Computed values

Task: estimate the hybrid DFT (HSE06) result for K₄Na₂AsBi [P6̄m2, no. 187] (remark: without LO-TO splitting).
Answer: ω_max(Γ) 165 cm⁻¹

Task: estimate the DFT-PBEsol result for TiFeCoIn [F-43m] (remark: without LO-TO splitting).
Answer: ω_max(Γ) 251 cm⁻¹

Q: What does SevenNet-0+D3(BJ) (machine-learned potential) give for Li₂InGaTe₄ [I4̄, no. 82] (at 8 GPa) (remark: doubtful: it relaxed to a cell whose proportions differ from the given one's by over 8%; without LO-TO splitting)?
A: The ω_max(Γ) is 478 cm⁻¹.

Task: estimate the PET-OMAD-S (machine-learned potential) result for AgGa2Ge [P4/mmm] (remark: without LO-TO splitting).
Answer: ω_max(Γ) 150 cm⁻¹

Task: estimate the r2SCAN+D3(BJ) result for AgAuS [P2₁/m, no. 11] (under biaxial strain of +2% in the (100) plane) (remark: without LO-TO splitting).
Answer: ω_max(Γ) 323 cm⁻¹

Q: What does r2SCAN+D3(BJ) give for WMoS4 [P-6m2] (-3% uniaxial strain along [11-20], other dimensions held) (remark: without LO-TO splitting)?
A: The ω_max(Γ) is 481 cm⁻¹.

Q: What does MACE-MPA-0 (machine-learned potential) give for Al₃BN₂As₂ [P3m1, no. 156] (constrained to the Al₃BN₂P₂ lattice) (remark: without LO-TO splitting)?
A: The ω_max(Γ) is 732 cm⁻¹.

Q: What does HSE12s give for Pb₃CGe₂ [I4̄m2, no. 119] (remark: without LO-TO splitting)?
A: The ω_max(Γ) is 424 cm⁻¹.